DFT results

Q: What does HSE06 on r2SCAN+rVV10 geometries give for Ho-substituted polar orthorhombic Hf0.5Zr0.5O2 with Ho on 18.8% of cation sites and 4.69% of the O sites vacant to compensate it (zero stress, single Hf13Zr13Ho6O61 SQS, homogeneous polarization switching via the tetragonal phase) (remark: not checked against measurements; the polar phase is strongly distorted; a more distorted form of the stress-free polar phase is lower; the tetragonal structure is distorted; the reversed state isn't stable)?
A: The barrier to the t-phase is 6.2 meV per formula unit.